Computed values

KSbF6 (Fm-3m) / HLE16 / conduction-band effective mass: 2.45 m0
Ga2AlNP2 (Imm2) / DFT (r2SCAN) / conduction-band effective mass: 0.15 m0